15 nm of Si with 6×10²⁰ cm⁻³ P on 3×10¹⁸ cm⁻³ B, after 0.2 s at 1250 °C with 0.5 times the interstitials by VASP (LDA) -> junction movement during drive-in 44.0 nm, sheet resistance 148 Ω/sq, dopant roll-off at the junction 5.27 nm/decade, active dopant conc. (surface) 26.9 10¹⁹ cm⁻³